Computed values

Crystal & System & Functional & Remark & E$_{TS}$ relative to the gas-phase reactant [eV] \\
\hline
O$_2$* → 2 O* on CH$_2$CHCH$_2$-precovered Rh(211) (2.8 CH$_2$CHCH$_2$/nm²) & 1.07 nm² cell & optB88-vdW//rev-vdW-DF2 & the same calculation in rev-vdW-DF2 missed its lab check on clean surfaces' barriers; any barrier to entering the layer is left out & -1.76 \\
splitting of surface-bound CH$_3$CH$_2$OH into surface-bound CH$_3$CHOH and H on the molybdenum (110) surface already carrying 2.3 cyclopentadienyl ligands per square nanometer & 1.75 nm² cell & RPBE//rev-vdW-DF2 & any barrier to entering the layer is left out & 1.35 \\
CH$_3$CH(CH$_3$)OH* → CH$_3$C(CH$_3$)OH* + H* on Ru(0001) already carrying 2.9 × 10¹⁴ PF$_3$/cm² & 1.02 nm² cell & optB88-vdW//rev-vdW-DF2 & the same calculation in rev-vdW-DF2 missed its lab check on clean surfaces' barriers; any barrier to entering the layer is left out & -0.30 \\
Si$_2$Cl$_6$* → SiCl$_2$SiCl$_3$* + Cl* step on Si-terminated C54-TiSi$_2$(111) at an Cl precoverage of 8.8 nm⁻² & 1.36 nm² cell & optB88-vdW//rev-vdW-DF2 & the same calculation in rev-vdW-DF2 missed its lab check on clean surfaces' barriers; the layer has a lower arrangement that the search missed; the surface itself rearranges; counts from the reactant's rearranged layer; the search may have missed a lower arrangement of the layer; may include a further rebuilding of the surface & 1.28 \\
Co(CH$_2$CHCH$_2$)(CO)$_3$* → Co(CH$_2$CHCH$_2$)(CO)$_2$* + CO* on Si-terminated CoSi$_2$(111) with 2.7 N(CH$_3$)$_2$ nm⁻² preadsorbed & 1.49 nm² cell & r2SCAN+rVV10//rev-vdW-DF2 & the same calculation in rev-vdW-DF2 missed its lab check on clean surfaces' barriers; the path may rise further; any barrier to entering the layer is left out; only an estimate, as no saddle converged & -0.49 \\
the reaction SiH3N(CH3)2* → SiH2N(CH3)2* + H* on Si-terminated tetragonal MoSi2(112) precovered with 8.1 Cl per nm² & 1.24 nm² cell & RPBE//rev-vdW-DF2 & the layer has a lower arrangement that the search missed; the saddle has no imaginary mode on a rigid slab; the surface itself rearranges; may include a further rebuilding of the surface & 2.33 \\
reaction Ir(EtCp)(chd)* → Ir(cyclo[C(CHCH3)CHCHCHCH])(chd)* + H* on Ir(211) precovered with 1.6 (EtCp) per nm² & 1.82 nm² cell, chd: 1,3-cyclohexadiene & optB88-vdW//rev-vdW-DF2 & the same calculation in rev-vdW-DF2 missed its lab check on clean surfaces' barriers & -1.97 \\
reaction Al(CH3CH(CH2)CH3)3* → Al(CH3CH(CH2)CH3)2* + CH3CH(CH2)CH3* on Al-terminated RuAl(100) precovered with 1.9 tmm per nm² & 1.61 nm² cell, tmm: trimethylenemethane & r2SCAN+rVV10//rev-vdW-DF2 & the same calculation in rev-vdW-DF2 missed its lab check on clean surfaces' barriers; any barrier to entering the layer is left out & -0.02 \\
reaction Ni(tmeda)Cl2* → Ni(tmeda)Cl* + Cl* on Ni/Si-terminated NiSi(111) precovered with 2.6 Si per nm² & 1.54 nm² cell, tmeda: tetramethylethylenediamine & optB88-vdW//rev-vdW-DF2 & the same calculation in rev-vdW-DF2 missed its lab check on clean surfaces' barriers; the surface itself rearranges; further bonds break past the saddle & -1.85 \\
SiH$_2$I$_2$* → SiH$_2$I* + I* on Si-terminated NbSi$_2$(10-12) with 5.2 I nm⁻² preadsorbed & 1.53 nm² cell & optB88-vdW//rev-vdW-DF2 & the same calculation in rev-vdW-DF2 missed its lab check on clean surfaces' barriers; a lower path, on which other bonds change too, may exist & 0.36 \\
the reaction WO2F2* → WO2F* + F* on Si-terminated tetragonal WSi2(112) precovered with 4.8 O per nm² & 1.24 nm² cell & RPBE//rev-vdW-DF2 & the barrier may be too high, as the path starts above the reactants' lowest state; the saddle has no imaginary mode on a rigid slab; the surface itself rearranges; any barrier to entering the layer is left out & -1.30 \\
dissociation of adsorbed SiH$_2$I$_2$ into adsorbed SiHI$_2$ and H on the I-covered, Si-terminated TaSi$_2$(10-12) surface (6.5 I nm⁻²) & 1.53 nm² cell & optB88-vdW//rev-vdW-DF2 & the same calculation in rev-vdW-DF2 missed its lab check on clean surfaces' barriers; the barrier may be far too high, as the path may not begin at the reactant's lowest pose; the surface itself rearranges; the search may have missed a lower arrangement of the layer; a lower path, on which other bonds change too, may exist; any barrier to entering the layer is left out & 1.74 \\
the reaction Cu(hfac)(cod)* → Cu(cyclo[CCH2CH2CHCHCH2CH2CH])(hfac)* + H* on Al-terminated θ-CuAl2(001) precovered with 3.8 C2H5 per nm² & 1.83 nm² cell, cod: 1,5-cyclooctadiene, hfac: hexafluoroacetylacetonate & rev-vdW-DF2 & this method missed its lab check on clean surfaces' barriers; the barrier may be too high, as the path starts above the reactants' lowest state; the surface itself rearranges; the layer rearranges into a higher form than its reference, and a lower one may exist & -0.98 \\